{"compound": "HfSb2O5", "space_group": "Pbcn", "method": "HSE", "energy of formation [eV/atom]": -2.07}
{"compound": "KC4Bi2Se", "space_group": "P2/m", "method": "r2SCAN+rVV10", "energy of formation [eV/atom]": -0.28}
{"compound": "Ba2SnP2Te", "space_group": "Pnma, No. 62", "method": "r2SCAN+rVV10", "energy of formation [eV/atom]": -1.07}
{"compound": "Cs2TiO3", "space_group": "Cmcm", "method": "r2SCAN+rVV10", "energy of formation [eV/atom]": -2.65}
{"compound": "W3TeS5", "space_group": "Cmc21, No. 36", "method": "r2SCAN+rVV10", "energy of formation [eV/atom]": -0.76}
{"compound": "In8Ga16AsN23", "space_group": "Pm", "method": "HSEsol", "energy of formation [eV/atom]": -0.39}
{"compound": "Y2V2Si3O12", "space_group": "C2/c, No. 15", "method": "r2SCAN+U+rVV10", "energy of formation [eV/atom]": -3.13}
{"compound": "SrLaSiO3N", "space_group": "Pnma, No. 62", "method": "r²SCAN", "energy of formation [eV/atom]": -2.88}
{"compound": "Chevrel-phase MgMo3Se4", "space_group": "P-1, No. 2", "method": "r²SCAN", "energy of formation [eV/atom]": -0.77}
{"compound": "Y11Ga20AlO48", "space_group": "C2", "method": "r2SCANh", "energy of formation [eV/atom]": -2.80}
{"compound": "Al10Si2O19", "space_group": "Pm, No. 6", "method": "r²SCAN", "energy of formation [eV/atom]": -3.18}
{"compound": "BaY2Hf4Se12", "space_group": "C2/m, No. 12", "method": "r²SCAN", "energy of formation [eV/atom]": -1.81}
{"compound": "rutile-type ZrO2", "space_group": "P42/mnm", "method": "r2SCAN+rVV10", "energy of formation [eV/atom]": -3.73, "lab value": "ZrO2 (phase not stated): formation enthalpy = -1090 kJ/mol, or -3.78 eV/atom (298 K)"}
{"compound": "Sc7Pd39BeAlSn8", "space_group": "Imm2, No. 44", "method": "r²SCAN", "energy of formation [eV/atom]": -0.68}
{"compound": "ordered W0.75Mo0.25NiPd", "space_group": "Pmmm, No. 47", "method": "r²SCAN", "energy of formation [eV/atom]": -0.01}
{"compound": "ordered Cs0.5Li0.5I", "space_group": "Cmc21, No. 36", "method": "r2SCAN+rVV10", "energy of formation [eV/atom]": -1.58}
{"compound": "KVO2(OH)2 (potassium dihydrogen orthovanadate)", "space_group": "Fdd2, No. 43", "method": "r²SCAN", "energy of formation [eV/atom]": -1.96}
{"compound": "Ce2Ta2C3", "space_group": "R-3m, No. 166", "method": "r²SCAN", "energy of formation [eV/atom]": -0.51}
{"compound": "CsScTeSe", "space_group": "P21/m, No. 11", "method": "r2SCAN+rVV10", "energy of formation [eV/atom]": -1.66}
{"compound": "ScTa2AlB4", "space_group": "P63/mmc, No. 194", "method": "r²SCAN", "energy of formation [eV/atom]": -0.80}
{"compound": "Mn7Ni8Al5", "space_group": "R3m, No. 160", "method": "r²SCAN", "energy of formation [eV/atom]": -0.42}
{"compound": "ScNiGe", "space_group": "Pnma, No. 62", "method": "r²SCAN", "energy of formation [eV/atom]": -0.85}
{"compound": "Rb2AcF5", "space_group": "Cmcm, No. 63", "method": "PBE0", "energy of formation [eV/atom]": -3.54}
{"compound": "KTi2O4", "space_group": "Pmmn", "method": "r²SCAN", "energy of formation [eV/atom]": -3.02}
{"compound": "CsLiZnAl2Te5", "space_group": "P2221", "method": "HSE06+D3", "energy of formation [eV/atom]": -0.77}
{"compound": "GdAg24InRh6F48", "space_group": "P-1, No. 2", "method": "r²SCAN", "energy of formation [eV/atom]": -1.62}
{"compound": "TlTc2O8", "space_group": "P-1, No. 2", "method": "r2SCAN+rVV10", "energy of formation [eV/atom]": -1.35}
{"compound": "Ag15CuNbP15N32", "space_group": "I-4, No. 82", "method": "r2SCANh", "energy of formation [eV/atom]": -0.21}
{"compound": "Sr6O5S", "space_group": "C2/m, No. 12", "method": "r²SCAN", "energy of formation [eV/atom]": -2.80}
{"compound": "Fe7CrW12O48", "space_group": "R3, No. 146", "method": "r2SCAN+U", "energy of formation [eV/atom]": -2.04}
{"compound": "CsAs3O6", "space_group": "P21, No. 4", "method": "HSEsol", "energy of formation [eV/atom]": -1.42}
{"compound": "Ba8Ca2V6O25", "space_group": "P3, No. 143", "method": "r²SCAN", "energy of formation [eV/atom]": -3.11}